Simulation summary

amorphous SiO2 with 4.1 OH per nm², reaction [C4H12NSi]* + Ru(cymene)(chd) → [C4H12NSi]Ru(cymene)* + chd (Ru(cymene)(chd) = (1,3-cyclohexadiene)(p-cymene)ruthenium) at a full inhibitor layer of bis(dimethylamino)dimethylsilane (bound by SiMe2(NMe2)2 + H* → SiC4H12N* + C2H7N; 2.1 per nm²), 1.45 nm² cell, gas at 10 Pa; transition-state theory on ωB97M-V//r2SCAN+rVV10 (remark: not checked against measurements; a spectator ligand has slipped on or left its metal; no saddle was found; one patch of a glass that a learned potential made; the products lie above the transition state; the slab has a lower form; with estimated vibrations); log10 of the net rate per site in s⁻¹ at 150 °C, ignoring competing reactions -30.5; log10 of the net rate per site in s⁻¹ at 250 °C, ignoring competing reactions -24.7; log10 of the net rate per site in s⁻¹ at 350 °C, ignoring competing reactions -20.8
amorphous Si3N4 with surface densities of 4.3 NH2 and 4.3 NH per nm², reaction hexyne → C6H10* (in which the surface's Si-N bond parts; hexyne = 3-hexyne), 1.16 nm² cell, gas at 10 Pa; transition-state theory on rev-vdW-DF2//r2SCAN+rVV10 (remark: this method missed its lab check on sticking probabilities; its edge-sharing tetrahedra may be unusually reactive; one patch of a glass that a learned potential made; the adsorbed and transition states count from slightly different forms of the surface; the reference surface relaxed to a lower form; the slab has a lower form; the surface rearranged as it relaxed; with estimated vibrations); log10 of the net rate per site in s⁻¹ at 150 °C, ignoring competing reactions -16.0; log10 of the net rate per site in s⁻¹ at 250 °C, ignoring competing reactions -13.2; log10 of the net rate per site in s⁻¹ at 350 °C, ignoring competing reactions -11.2; log10 of the net rate per site in s⁻¹ at 450 °C, ignoring competing reactions -9.8
a-TiO2 with an OH site density of 4.1 sites/nm², reaction O-H* + MoCl5 → O-MoCl4* + HCl at a full inhibitor layer of (dimethylamino)trimethylsilane (bound by SiMe3(NMe2) + H* → SiC3H9* + C2H7N; 3.4 per nm²), less one molecule per cell,, 1.46 nm² cell, gas at 10 Pa; transition-state theory on HSE06-D3(BJ)//r2SCAN+rVV10 (remark: not checked against measurements; one patch of a glass that a learned potential made; with estimated vibrations); log10 of the net rate per site in s⁻¹ at 250 °C, ignoring competing reactions 0.3; log10 of the net rate per site in s⁻¹ at 400 °C, ignoring competing reactions -0.1; log10 of the net rate per site in s⁻¹ at 550 °C, ignoring competing reactions -0.3
amorphous HfO2 with 6.7 OH per nm², reaction [C4H9S]* + HfCp(NMe2)3 → NMe2* + [C4H9S]Hf(C5H5)(NMe2)2 (HfCp(NMe2)3 = (cyclopentadienyl)tris(dimethylamido)hafnium) at a full inhibitor layer of butanethiol (bound by BuSH + OH* → C4H9S* + H2O; 3.3 per nm²), 1.19 nm² cell, gas at 10 Pa; transition-state theory on rev-vdW-DF2//r2SCAN+rVV10 (remark: not checked against measurements; from a constrained structure, not a true saddle; one patch of a glass that a learned potential made; with estimated vibrations); log10 of the net rate per site in s⁻¹ at 150 °C, ignoring competing reactions -13.9; log10 of the net rate per site in s⁻¹ at 250 °C, ignoring competing reactions -12.0; log10 of the net rate per site in s⁻¹ at 350 °C, ignoring competing reactions -10.6
a-Ta2O5 with an OH site density of 4.7 sites/nm², reaction Hf(NEtMe)4 → Hf(NEtMe)3* + NEtMe* (Hf(NEtMe)4 = tetrakis(ethylmethylamido)hafnium), 1.27 nm² cell, gas at 10 Pa; transition-state theory on rev-vdW-DF2//r2SCAN+rVV10 (remark: this method missed its lab check on sticking probabilities; crowded by its periodic images; one patch of a glass that a learned potential made; other bonds change too; the product can fall back, so it assumes a further step that takes 1 s; the slab has a lower form; with estimated vibrations); log10 of the net rate per site in s⁻¹ at 150 °C, ignoring competing reactions -2.3; log10 of the net rate per site in s⁻¹ at 250 °C, ignoring competing reactions -4.6; log10 of the net rate per site in s⁻¹ at 350 °C, ignoring competing reactions -6.8; log10 of the net rate per site in s⁻¹ at 450 °C, ignoring competing reactions -8.4
amorphous MoO3, OH coverage 4.1 nm⁻² (native MoOx model), reaction Ru(acac)2(CO)2 → Ru(acac)2(CO)* + CO (Ru(acac)2(CO)2 = bis(acetylacetonato)dicarbonylruthenium), 1.46 nm² cell, gas at 10 Pa; transition-state theory on r2SCAN+rVV10 (remark: this method missed its lab check on sticking probabilities; an upper limit; from a constrained structure, not a true saddle; its electronic state is in doubt; one patch of a glass that a learned potential made; with estimated vibrations); log10 of the net rate per site in s⁻¹ at 150 °C, ignoring competing reactions -14.1; log10 of the net rate per site in s⁻¹ at 250 °C, ignoring competing reactions -12.3; log10 of the net rate per site in s⁻¹ at 350 °C, ignoring competing reactions -11.0; log10 of the net rate per site in s⁻¹ at 450 °C, ignoring competing reactions -10.1
Mo(110) (clean surface), reaction GaMe3 → C3H8Ga* + H* (by C-H scission; GaMe3 = trimethylgallium) at a full inhibitor layer of butanethiol (bound by BuSH → C4H9S* + ½ H2; 5.9 per nm²), 1.54 nm² cell, gas at 10 Pa; transition-state theory on rev-vdW-DF2//r2SCAN+rVV10 (remark: not checked against measurements; an unconfirmed saddle; assumes that the H is carried off; with estimated vibrations); log10 of the net rate per site in s⁻¹ at 150 °C, ignoring competing reactions -27.0; log10 of the net rate per site in s⁻¹ at 250 °C, ignoring competing reactions -22.1; log10 of the net rate per site in s⁻¹ at 350 °C, ignoring competing reactions -18.7
W(110) (clean surface), reaction Mo(CO)6 → Mo(CO)5* + CO* at a full inhibitor layer of N,N-dimethylaniline (bound by PhNMe2 → C8H10N* + ½ H2; 2.0 per nm²), less one molecule per cell,, 1.48 nm² cell, gas at 10 Pa; transition-state theory on rev-vdW-DF2//r2SCAN+rVV10 (remark: not checked against measurements; from a constrained structure, not a true saddle; other bonds change too; the product can fall back, so it assumes a further step that takes 1 s; with estimated vibrations); log10 of the net rate per site in s⁻¹ at 150 °C, ignoring competing reactions 0.8; log10 of the net rate per site in s⁻¹ at 250 °C, ignoring competing reactions 0.7; log10 of the net rate per site in s⁻¹ at 350 °C, ignoring competing reactions 0.6
Ru(0001) (clean surface), reaction C5HF6O2* + H2O → Hhfac + OH* at a full inhibitor layer of hexafluoroacetylacetone (enol) (bound by Hhfac → C5HO2F6* + ½ H2; 2.5 per nm²), 1.57 nm² cell, gas at 10 Pa; transition-state theory on optB88-vdW//r2SCAN+rVV10 (remark: r2SCAN+rVV10 missed its lab check on layers' densities and losses; includes a rearrangement of the surface; the loss may only thin the layer); log10 of the net rate per site in s⁻¹ at 150 °C, ignoring competing reactions -5.3; log10 of the net rate per site in s⁻¹ at 250 °C, ignoring competing reactions -2.7; log10 of the net rate per site in s⁻¹ at 350 °C, ignoring competing reactions -1.0; log10 of the net rate per site in s⁻¹ at 450 °C, ignoring competing reactions -0.3
a-Al2O3 with an OH site density of 7.2 sites/nm², reaction CHO2* + H* → HCOOH at a full inhibitor layer of HCOOH (bound by HCOOH + OH* → CHO2* + H2O; 4.5 per nm²), 1.11 nm² cell; transition-state theory on optB88-vdW//r2SCAN+rVV10 (remark: r2SCAN+rVV10 missed its lab check on layers' densities and losses; one patch of a glass that a learned potential made; other bonds change too; the loss may only thin the layer; the slab has a lower form); log10 of the net rate per site in s⁻¹ at 150 °C, ignoring competing reactions 1.4; log10 of the net rate per site in s⁻¹ at 250 °C, ignoring competing reactions 4.2; log10 of the net rate per site in s⁻¹ at 350 °C, ignoring competing reactions 5.8; log10 of the net rate per site in s⁻¹ at 450 °C, ignoring competing reactions 6.9
Cu2O(100) with 5.6 bridging OH per nm² (a model of copper's native oxide), carrying the product of O-H* + RuO4 → O-RuO3(OH)*, reaction RuO3(OH)* + H2 → (RuO3(OH)·H2)* (with its H-H bond parted), 1.43 nm² cell, gas at 10 Pa; transition-state theory on r2SCAN+rVV10 (remark: not checked against measurements; the precursor's own reaction is doubtful); log10 of the net rate per site in s⁻¹ at 150 °C, ignoring competing reactions -4.0; log10 of the net rate per site in s⁻¹ at 250 °C, ignoring competing reactions -2.7; log10 of the net rate per site in s⁻¹ at 350 °C, ignoring competing reactions -1.8; log10 of the net rate per site in s⁻¹ at 450 °C, ignoring competing reactions -1.2
clean TiN(100) surface, reaction [C4H7O]* + Mo(PhEt)2 → [C4H7O]Mo(PhEt)* + PhEt (Mo(PhEt)2 = bis(ethylbenzene)molybdenum) at a full inhibitor layer of butanal (bound by butanal → C4H7O* + ½ H2; 5.6 per nm²), less one molecule per cell,, 1.78 nm² cell, gas at 10 Pa; transition-state theory on r2SCAN+rVV10 (remark: not checked against measurements; from a constrained structure, not a true saddle; the true top may be higher; with estimated vibrations); log10 of the net rate per site in s⁻¹ at 150 °C, ignoring competing reactions -13.7; log10 of the net rate per site in s⁻¹ at 250 °C, ignoring competing reactions -10.8; log10 of the net rate per site in s⁻¹ at 350 °C, ignoring competing reactions -8.9
bare Cu(111), reaction [I]* + Hf(NMe2)4 → NMe2* + [I]Hf(NMe2)3 (Hf(NMe2)4 = tetrakis(dimethylamido)hafnium) at a full inhibitor layer of iodoethane (bound by EtI → C2H5* + I*; 2.7 per nm²), 1.48 nm² cell, gas at 10 Pa; transition-state theory on rev-vdW-DF2//r2SCAN+rVV10 (remark: not checked against measurements; from a constrained structure, not a true saddle; with estimated vibrations); log10 of the net rate per site in s⁻¹ at 150 °C, ignoring competing reactions -17.9; log10 of the net rate per site in s⁻¹ at 250 °C, ignoring competing reactions -15.5; log10 of the net rate per site in s⁻¹ at 350 °C, ignoring competing reactions -13.8